DFT results

crystal; space group; method; reflectivity (450 nm) [%]; reflectivity (550 nm) [%]; reflectivity (633 nm) [%]; reflectivity (650 nm) [%]
Mg2NbB6; No. 191; r2SCAN; 42; 42; 42; 42
CaY2HfN4; No. 10; r2SCAN; 25; 27; 29; 29
Mg2RhSi2; No. 12; r2SCAN; 47; 44; 50; 51
Sc3Ir2Ga9; No. 71; r2SCAN; 53; 57; 54; 54
Zr6MoZn; I4/mmm; r2SCAN; 54; 58; 61; 62
Y2PtAu3Al4; No. 115; r2SCAN; 43; 52; 59; 60
Y8GaAs3Se4; No. 166; r2SCAN; 31; 23; 23; 24
MgNb4Rh5; P4/mmm; r2SCAN; 57; 63; 62; 61
CaGeBi; Cmcm; r2SCAN+rVV10; 50; 48; 58; 59
Sr2In2Bi2P; No. 12; r2SCAN+rVV10; 49; 49; 53; 54
Mg6SnBi2; No. 71; r2SCAN+rVV10; 51; 44; 43; 43
TaV; No. 194; r2SCAN; 65; 64; 61; 61
La4Bi3As; No. 65; r2SCAN+rVV10; 40; 36; 34; 35
Fe3Au2; No. 139; r2SCAN; 55; 57; 63; 65
TaNi2Zn; No. 225; r2SCAN; 49; 51; 47; 45
NbVCo2; No. 123; r2SCAN; 56; 55; 52; 52
ZrPd3Zn2; No. 164; r2SCAN; 40; 43; 47; 50
YNb2Fe2; I4/mmm; r2SCAN; 56; 56; 54; 54
Pd8Au2Al; No. 12; r2SCAN; 58; 63; 66; 66
RhPt2Zn; Cmmm; r2SCAN; 62; 70; 73; 74
YCu2GaSi; No. 107; r2SCAN; 44; 48; 48; 48
MgAg8In2; No. 12; r2SCAN; 72; 75; 76; 77
Ti8CN4; No. 115; r2SCAN; 50; 51; 55; 56
Sc6C2O3N; No. 12; r2SCAN; 29; 26; 20; 19
Y2NiCu; No. 38; r2SCAN; 52; 57; 56; 57
Sc2InGe; P21/m; r2SCAN; 44; 47; 46; 45
EuCuAs; No. 194; r2SCAN; 46; 44; 41; 41
SrPdPtAl2; No. 129; r2SCAN; 63; 63; 68; 68
MoCrNiIr; No. 47; r2SCAN; 67; 66; 66; 66
NbFe4Ir; F-43m; r2SCAN; 58; 60; 61; 60
YbCu4Cd; F-43m; r2SCAN; 56; 59; 57; 57
La2Pd2Zn3; C2/m; r2SCAN; 51; 60; 59; 60